DFT results

Compound	Case	Functional	Remark	Result
Ge-backed O dangling bond (one Ge neighbour) near the GeO2/Ge(111) interface	z = 5.3 Å into amorphous GeO2, with z = 0 at interface 2	HSE06	one site in one model; one charge is only metastable; this method missed its lab check	(0/-1) charge transition level above the Ge VBM -0.60 eV
a Ge vacancy near the interface of Al2O3 on Ge(001)	4.7 Å into the Ge from interface 1, the upper (001) face of Ge against Al2O3, at a site bonded to 4 Ge	r2SCAN	one site in one model; one charge is only metastable; includes a wider rearrangement of the stack; not converged with the cell's size; the same calculation in HSE06 missed its lab check	(-3/-4) charge transition level above the Ge VBM 0.69 eV
missing oxygen atom with 2 added hydrogen atoms near the Ge(001)/HfO2 interface	0.4 Å from the upper (001) face of Ge, interface 1, into amorphous HfO2	TASK	one site in one model; one charge is only metastable; the passivant doesn't stay bonded at the defect; an unsure charge correction; the same calculation in HSE06 missed its lab check	(+3/+2) charge transition level above the Ge VBM -0.77 eV